[ωB97M-V//ωB97X-D3(BJ)] reaction TeI4⁺(g, rearranged) → TeI3(g) + I⁺(g) (remark: not checked against measurements): energy of dissociation at 0 K = 3.41 eV
[ωB97M-V//ωB97X-D3(BJ)] the gas-phase dissociation ZrCl4(CO)⁺ → ZrCl4⁺ + CO (remark: not checked against measurements): energy of dissociation at 0 K = 0.94 eV
[ωB97M-V//ωB97X-D3(BJ)] gas-phase fragmentation [AlCl(NH3)]⁻ (weakly associated fragments) → [AlCl]⁻ + NH3 (remark: not checked against measurements; the ion is at best metastable; a dipole-bound anion wouldn't show in this basis): energy of dissociation at 0 K = 0.19 eV
[ωB97M-V//ωB97X-D3(BJ)] gas-phase dissociation AlMe3(AsH3)⁻ (in loosely held pieces) → AlMe2(AsH3)⁻ + CH3 (remark: not checked against measurements): energy of dissociation at 0 K = 3.32 eV
[ωB97M-V//ωB97X-D3(BJ)] gas-phase dissociation GeCl4(NHMe2)⁺ (in loosely held pieces) → GeCl4⁺ + HNMe2 (remark: not checked against measurements): energy of dissociation at 0 K = 3.52 eV
[ωB97M-V//ωB97X-D3(BJ)] gas-phase dissociation n-C6H14⁺ → nPr⁺ (rearranged) + nPr, parent molecule: hexane (remark: not checked against measurements): energy of dissociation at 0 K = 0.95 eV
[ωB97M-V//ωB97X-D3(BJ)] SO(OH) + OH⁺ product channel in the gas-phase dissociation of SO(OH)2⁺, parent molecule: sulfurous acid (remark: not checked against measurements): energy of dissociation at 0 K = 5.79 eV
[ωB97M-V//ωB97X-D3(BJ)] gas-phase dissociation AlCl(OSiMe3)⁺ (rearranged) → Al(OSiMe3)⁺ + Cl (remark: not checked against measurements): energy of dissociation at 0 K = 4.86 eV
[ωB97M-V//ωB97X-D3(BJ)] gas-phase dissociation SbCl2(OEt)⁻ → SbCl(OEt) + Cl⁻ (remark: not checked against measurements): energy of dissociation at 0 K = 1.45 eV
[ωB97M-V//ωB97X-D3(BJ)] the gas-phase dissociation W(tBu)Cl5⁻ → W(tBu)Cl4 + Cl⁻ (remark: not checked against measurements; far from the other functionals): energy of dissociation at 0 K = 2.06 eV
[ωB97M-V//ωB97X-D3(BJ)] gas-phase dissociation InMe(OSiH3)⁻ → In(OSiH3)⁻ + CH3 (remark: not checked against measurements): energy of dissociation at 0 K = 2.29 eV
[ωB97M-V//ωB97X-D3(BJ)] the gas-phase dissociation C2F4⁻ → C2F3⁻ + F, parent molecule: tetrafluoroethylene (remark: not checked against measurements; the ion is at best metastable): energy of dissociation at 0 K = 3.05 eV
[ωB97M-V//ωB97X-D3(BJ)] the gas-phase dissociation C2HF3⁺ → CHF=CF⁺ + F, parent molecule: trifluoroethylene (remark: not checked against measurements; a ground state's spin is unsure): energy of dissociation at 0 K = 5.34 eV
[ωB97M-V//ωB97X-D3(BJ)] gas-phase dissociation SiMe(NMe2)3⁺ → Si(NMe2)3⁺ + CH3 (remark: not checked against measurements): energy of dissociation at 0 K = 1.53 eV
[ωB97M-V//ωB97X-D3(BJ)] the gas-phase dissociation HfCl(NH3)⁻ → Hf(NH3) + Cl⁻ (remark: not checked against measurements; a ground state's spin is unsure; more diffuse functions might bind the anion more): energy of dissociation at 0 K = 2.13 eV
[ωB97M-V//ωB97X-D3(BJ)] PtCl(CO)2⁻(g) → Pt(CO)2⁻(g) + Cl(g) (remark: not checked against measurements): energy of dissociation at 0 K = 4.30 eV